[optB88-vdW//rev-vdW-DF2] SiCl₃F adsorbate on a Si/Ti-terminated (131) slab of C54-type TiSi₂ (bulk axes a < b < c) (remark: the same calculation in rev-vdW-DF2 missed its lab check): adsorption energy E_ads (negative = bound) = -0.84 eV, formation energy (gas-phase reference states: HF, SiH₄, HCl, H₂) = -4.61 eV
[rev-vdW-DF2] the reaction CH2CH* → CH2* + CH* on Co/Si-terminated CoSi2(110) (remark: not checked against measurements): ΔE_rxn (species adsorbed separately) = -0.04 eV
[PBEsol ΔSCF on r²SCAN+rVV10 geometries] α-cristobalite SiO2(101) with 4.9 single silanols per nm², C atom (in a molecule with no bond to the surface; bonded to N and 3 C; one of 2 alike) of intact adsorbed W(NtBu)2(NMe2)2, coverage 0.61 per nm² (remark: not checked against measurements): core-level C 1s binding-energy shift (relative to C bonded to N and 3 C in gaseous W(NtBu)2(NMe2)2) = 0.25 eV
[r²SCAN ΔSCF on r²SCAN+rVV10 geometries] bare InP(110), Si atom (bonded to 3 C and Cl) of intact adsorbed SiMe3Cl, coverage 0.68 per nm² (remark: its lab check passed, but had no case like this): Si 2p3/2 core-level binding energy (CLBE, from the surface's pre-adsorption vacuum level, aligned to one measured peak) = 106.64 eV
[RPBE on rescaled r²SCAN geometries] Al₃Sc [Pm3̄m], self-supporting film (orientation (110), thickness 1.3 nm), 9 atomic layers, both faces Al-terminated, with 4.2 Cl atoms/nm² adsorbed in an ordered layer on the top face, 300 K, current along [001] (remark: not checked against measurements): ballistic conductance per unit width G/W = 8.88 G₀/nm, ballistic conductance per unit cross-sectional area = 0.523 ×10¹⁵ S/m², ratio of ballistic conductance per cross-sectional area to that of the bulk = 0.911, fraction of bulk conductivity at the same constant scattering time = 0.610, ballistic conductance normalised by that of the bare film for the same transport direction = 0.860
[rev-vdW-DF2//r²SCAN+rVV10] Ge(001)-(2×1)-H surface, reaction GeH3(g) + H* → GeH4(g) (abstraction by a radical) at a surface Sn atom next to Ge, 2.56 nm² cell (remark: r2SCAN+rVV10 missed its lab check on barriers; no saddle was found): overall energy barrier including desorption (largest rise from any state to a later one) = 0.14 eV
[HSE06 on r²SCAN geometries] Ni atom inserted into amorphous HfAl₂O₅, charge +2, mean over cells (remark: not checked against measurements; a learned potential made the glass; a lower path may be missing): barrier for 10 Å migration out of its deepest site = 2.36 eV
[r²SCAN+rVV10] a-InGaZnO₄ (6.9 OH/nm²), band of the O-H stretch of hydrogen-bonded OH bonded to Ga and In (the higher in wavenumber of 2 such; one mode per cell) at the reacting site after the step O-H* + O-WF5* → (O)2WF4* + HF (earlier: WF6 binds at O-H and loses F as HF), 1.2 nm² cell (remark: one small patch, and a learned potential made the glass; the product may have lower forms): average bond length for the stretching mode = 0.975 Å, bond-parallel Cartesian force constant k∥ between the two bonded atoms = 44.2 eV/Å², length of the H···F hydrogen bond = 1.90 Å
[DFT (r2SCAN)] amorphous indium gallium zinc oxide with an atomic ratio of In:Ga:Zn = 3:1:1, O atom (bonded to 1 In and 2 Ga; 3.92 Å from the defect) at an O vacancy (charge +2; the missing O was bonded to 2 In and 1 Ga; nearest metals Ga at 2.1 Å, In at 2.2 Å, In at 2.3 Å, In at 3.2 Å and Zn at 3.3 Å) (remark: such values missed their lab check; a learned potential made the glass; includes a lasting rearrangement of the glass): electric quadrupole coupling constant C_Q of the O-17 nucleus = 4.59 MHz, electric field gradient asymmetry parameter = 0.16
[r²SCAN ΔSCF on r²SCAN+rVV10 geometries] Si0.5Ge0.5(100), with OH on each dimer's Si and H on its Ge, on alternate sides of the row, C atom (in C4F6; bonded to 2 C and F) of reacted hexafluorobutadiene (inserted into a surface Ge-Si bond), coverage 0.82 per nm² (remark: not checked against measurements; one random arrangement of the alloy; other products may be lower; less sure, as electrons probably drifted into a level that the hole pulls down): core-level C 1s binding-energy shift relative to C bonded to 2 C and F in gaseous C₄F₆ = -2.07 eV, final-state (screening) part of the C 1s shift (relative to C bonded to 2 C and F in gaseous C4F6) = -1.74 eV
[ωB97M-V//ωB97X-D3(BJ)] the gas-phase dissociative ionization e⁻ + CoCp(CO)(NMe3) → CoCp(CO)⁺ + NMe3 + 2 e⁻ (remark: not checked against measurements; a ground state's spin is unsure): thermodynamic energy threshold E_thr at 0 K = 7.85 eV
[r²SCAN+rVV10] a shorted capacitor of tetragonal (P4mm) PbTiO3 (001) between Ru-ended RuAl(001) electrodes, 16 cation planes thick, ending in TiO2 below and PbO above, CsCl-type RuAl strained to fit the film, abrupt single-domain model, polarized toward the top interface, planes counted from the interface that the polarization points away from (remark: not checked against measurements; the electrode is strained by up to 8.0%): DOS at the Fermi level in cation layer 1 = 0.12 per eV per cation, DOS at the Fermi level in cation layer 2 = 0.0051 per eV per cation, DOS at the Fermi level in cation layer 3 = 0.0017 per eV per cation, DOS at the Fermi level in cation layer 4 = 8.9e-05 per eV per cation, DOS at the Fermi level in cation layer 5 = 3.9e-05 per eV per cation, DOS at the Fermi level in cation layer 6 = 1.1e-06 per eV per cation
[transition-state theory on ωB97M-V//r²SCAN+rVV10] clean GaSb(110), reaction SbH3(g) → SbH2* + H* (dissociative adsorption; SbH2 goes to the Ga atom and H to the Sb atom) at two bonded surface atoms (bare Ga and bare Sb), 1.58 nm² cell (remark: r2SCAN+rVV10 missed its lab check on barriers): common logarithm of the barrier-crossing frequency per free site, in s⁻¹, from the gas at 1 Torr and 400 °C = -1.2, common logarithm of the barrier-crossing frequency per free site, in s⁻¹, from the gas at 1 Torr and 550 °C = -0.4, common logarithm of the barrier-crossing frequency per free site, in s⁻¹, from the gas at 1 Torr and 700 °C = 0.1, log k (base 10, s⁻¹) referenced to the adsorbed state, T = 400 °C = 4.6, log k (base 10, s⁻¹) referenced to the adsorbed state, T = 550 °C = 6.1, log k (base 10, s⁻¹) referenced to the adsorbed state, T = 700 °C = 7.1
[transition-state theory on r²SCAN+rVV10] a single Ni adatom at a close-packed step of Pt(100) (remark: this method missed its lab check on barriers): terrace hopping rate per path at 25 °C = 0.00030 s⁻¹, terrace hopping rate per path at 100 °C = 0.52 s⁻¹, terrace hopping rate per path at 250 °C = 2600 s⁻¹, terrace hopping rate per path at 400 °C = 290000 s⁻¹
[DD-PBE0 on HSE06 geometries] ordered Hf₀.₅Zr₀.₅O₂ [Pc], Cr on the Hf site, polar orthorhombic phase, Hf and Zr in alternate (001) planes, charge -2, spin 2, about C1 symmetry, nucleus: O with 1 Cr at 2.05 Å, 1 Hf at 2.07 Å and 1 Zr at 2.07 Å, 2.05 Å from the atom with the most spin: ¹⁷O A_iso = 2.25 MHz, electron–nuclear dipolar coupling constant T for ¹⁷O (A∥ = A_iso + 2T) = 0.40 MHz, ¹⁷O NQCC = 1.58 MHz, spin density integrated over the atom's Voronoi cell = 0.030 electrons
[HSE06 ΔSCF on r²SCAN geometries] amorphous indium gallium zinc oxide with an atomic ratio of In:Ga:Zn = 4:1:1, Ga atom (neighbours O at 1.84, 1.90, 2.01, 2.03 and 2.03 Å; nearest metal Zn at 2.81 Å), defect-free, quenched sample 6 (remark: not checked against measurements; a learned potential made the glass): EB(Ga 2p) − ⟨EB(Ga 2p, defect-free film)⟩ = 0.08 eV
[r²SCAN+rVV10] nitrogen ad-atom on a free-standing GaSe sheet one layer thick (remark: the same atoms are lower as another defect; not checked against measurements): binding energy of the free neutral atom to the sheet (positive if bound) = 1.21 eV
[DFT (r2SCAN)] Mg atom inserted into amorphous Si₄O₅N₂, charge +2, Fermi level at mid-gap, mean over cells' lowest sites (remark: not checked against measurements; a learned potential made the glass): solution energy with bulk magnesium as the reference state = 0.44 eV, dissolution energy with respect to a free Mg atom = -1.27 eV
[r²SCAN+rVV10] hydrogenated silicon-rich silicon nitride (SRN, a-SiN:H, H atomic fraction 13%) represented by Si₅₂N₅₆H₁₆, one NH3 molecule, at one cell's lowest site, centred 2.41 Å from the nearest atom of the undisturbed glass, closest contact H to H 2.11 Å, at rest (remark: the glass is a bond-switching model; for the intact gas, which may also react with the glass): Bader charge q_mol of the molecule = 0.02 e, greatest distance between bonded atoms of the molecule = 1.022 Å, Δr_max of the host atoms = 0.15 Å, E_strain (glass) = 0.07 eV
[hybrid DFT (HSE06)] diamond (C), Fe on a lattice site, in its lowest form at each charge: thermodynamic transition level ε(0/-1) relative to the valence band maximum at a hydrostatic volumetric strain of -1.5% = 4.030 eV, thermodynamic transition level ε(0/-1) relative to the valence band maximum at a hydrostatic volumetric strain of +1.5% = 3.956 eV, defect level (0/-1) above Ev with -2% biaxial strain in the (001) plane, in the energetically preferred orientation = 3.815 eV, defect level (0/-1) above Ev with +2% biaxial strain in the (001) plane, in the energetically preferred orientation = 3.518 eV, CTL (0/-1) from the valence band edge at -1% strain, [110] uniaxial loading, most favourable orientation = 3.922 eV
[DFT (r2SCAN)] amorphous ternary oxide containing indium and gallium in a mole ratio of 1 to 1, In atom (bonded to 6 O; 2.65 Å from the defect) at an O vacancy holding one H (charge -1; as H on metal; the missing O was bonded to 3 In and 1 Ga; nearest metals Ga at 1.9 Å, In at 2.4 Å, In at 2.6 Å, In at 2.7 Å and In at 3.1 Å) (remark: not checked against measurements; a learned potential made the glass; it may ionize in a larger cell; metals trap two of the electrons, and in HSE06 such forms are almost never as stable as charge +1; includes a lasting rearrangement of the glass; without the cell's charged background, about 0.2 eV higher per unit of positive charge; with the core hole its sign may differ): In 1s BE shift (initial state only) vs. mean In BE of the defect-free film = 0.43 eV, defect-induced initial-state shift in the In 1s binding energy of the same atom = 0.32 eV
[rev-vdW-DF2] bare Ge(100), with buckled dimers (p(2×2)), band of the rock of CH3 bonded to N (the 2nd highest in wavenumber of 3 such; 4 modes per cell) at the reacting site after the step Hf(NMe2)4 → Hf(NMe2)3* + NMe2*, 1.3 nm² cell (remark: the product may have lower forms): harmonic vibrational frequency (intensity-weighted average) = 1113 1/cm
[DFT (r2SCAN)] h-BN [P63/mmc], N on B's site next to Si on B's site, at the measured lattice, charge +1, atom: Si with 4 N at 1.66 to 1.94 Å, part of the defect: ground-state q_Bader(Si) = 3.05 e
[rev-vdW-DF2] bare MgO(100), ordered monolayer of the phosphonic acid C4H11O3P (R-PO(OH)2 → RPO3H* + H*, R = butyl, H* on a surface anion) (remark: not checked against measurements; a small difference, which magnifies errors; at one density or more, protons moved, so the layer isn't quite the equation's product; at one density or more, the molecules pull a cation off the surface, and may etch it): reaction energy ΔEr per molecule inserted into the monolayer (from 3.79 to 4.55 molecules/nm², negative if downhill) = -4.7 eV